Within r2SCAN+D3(BJ), a 2D slab of monoclinic ScBi2SbSe6 (Cm, monoclinic) (layer count 2) is found to have an effective mass of electrons of 0.23 mₑ.
tetragonal BaMgBiF (P4/nmm, tetragonal) was studied in TM, where its effective mass of electrons equals 0.32 mₑ.
Within DFT-r2SCAN, monoclinic Bi3AsSe3 (P2_1/m, monoclinic) is found to have an effective mass of electrons of 0.25 mₑ.
Tl2ZrSe3 (P21/m) was studied in DFT (LDA), where its effective mass of electrons equals 0.65 mₑ.
Within TASK, monoclinic ordered Hf0.5Ti0.5PtSe4 (C2, monoclinic) is found to have an effective mass of electrons of 0.48 mₑ.
Within DFT-r2SCAN, tetragonal KNaAuAsO4 (I-4, tetragonal) is found to have an effective mass of electrons of 0.45 mₑ.
monoclinic NaLa2TlSe2S2 (P2/m, monoclinic) was studied in MN15-L, where its effective mass of electrons equals 0.67 mₑ.
orthorhombic Ti3Pt2NiSi3 (Imm2, orthorhombic) was studied in HISS, where its effective mass of electrons equals 1.14 mₑ.
Within DFT-HSE06, ZnHfN2 (I-42d) is found to have an effective mass of electrons of 0.59 mₑ.
monoclinic ordered Al1.5Ga0.5GeO5 (Cm, monoclinic) was studied in DFT-r2SCAN, where its effective mass of electrons equals 0.39 mₑ.
Within r2SCAN+D4, monoclinic InGa2As2Sb (Cm, monoclinic) is found to have an effective mass of electrons of 0.03 mₑ.
Within DFT-HSE06, orthorhombic SrHN (Cmcm, orthorhombic) is found to have an effective mass of electrons of 0.34 mₑ.
KAsH (P1) was studied in DFT-PBEsol, where its effective mass of electrons equals 0.40 mₑ.
Within DFT-r2SCAN, monoclinic YScTe3 (P2_1/m, monoclinic) (remark: doubtful) is found to have an effective mass of electrons of 0.67 mₑ.
Within r2SCAN+rVV10, rhombohedral CaYPS (R3m, rhombohedral) (remark: doubtful) is found to have an effective mass of electrons of 0.31 mₑ.
monoclinic Zr2NbVO8F2 (Cm, monoclinic) was studied in DFT-r2SCAN (remark: doubtful), where its effective mass of electrons equals 1.92 mₑ.
Within r2SCAN+D3(BJ), a 2D slab of trigonal ZrSn2S6 (P-31m, trigonal) (layer count 1) is found to have an effective mass of electrons of 0.39 mₑ.
monoclinic Sb2Ge2O7 (C2/m, monoclinic) was studied in DFT-r2SCAN, where its effective mass of electrons equals 0.44 mₑ.
monoclinic ordered Sb2Se0.25S1.25Te1.5 (Cm, monoclinic) was studied in rev-vdW-DF2, where its effective mass of electrons equals 0.18 mₑ.
monoclinic In2Ga4Te5Se (Cm, monoclinic) was studied in HISS, where its effective mass of electrons equals 0.21 mₑ.
A 2D slab of triclinic AuGaBrI3 (P1, triclinic) (layer count 1) was studied in rev-vdW-DF2 (remark: doubtful), where its effective mass of electrons equals 1.40 mₑ.
Within DFT-HSE06, cubic Ra2CaSeO6 (Fm-3m, cubic) is found to have an effective mass of electrons of 0.43 mₑ.
monoclinic K4BiSb3S4Se4 (Cm, monoclinic) was studied in DFT-PBEsol, where its effective mass of electrons equals 0.20 mₑ.
Mg2Pb2TeSSe2 (P-1) was studied in DFT-r2SCAN (remark: doubtful), where its effective mass of electrons equals 0.38 mₑ.